When As3 Bi1 O4 Se3 [Amm2, No. 38] is calculated with DFT (PBEsol) (remark: doubtful: the cell and its end members may not have kept one structure), the excess enthalpy over a mechanical mixture of Amm2 Bi₄Se₃O₄ and Amm2 As₄Se₃O₄ is 28.23 meV/atom. We ran PBEsol+D3(BJ) on Bi2As2Se3O4 [Amm2] (remark: doubtful: it includes the strain energy of another functional's geometry) and found that its excess enthalpy over a mechanical mixture of Amm2 Bi₄Se₃O₄ and Amm2 As₄Se₃O₄ is 44.94 meV/atom.